DFT results

Crystal; Symmetry; System; Theory; Remark; Result
Ti₄TaRu₃Cu₂(112̄0) slab; R3m; slab thickness = 8.7 Å; optPBE-vdW; -; density of states within about 0.2 eV of the Fermi level 0.917 states/eV per atom
PuRu(110) slab; Pm3̄m; slab thickness = 11.7 Å; PBEsol+SOC; doubtful; "density of states within about 0.2 eV of the Fermi level 2.622 states/eV per atom; largest spin moment on one atom 4.647 μB; largest orbital moment on one atom, in size 2.233 μB"
Zr3CuAl3Si2; P-62m; (10-10) surface, 11.6 Å film; DFT-PBEsol; -; surface energy 1.94 J/m²
Ta3AsP2; P-6m2; Bi substituting for P, 1 in 8; PET-OMAD-S (machine-learned potential); -; substitution energy 4.11 eV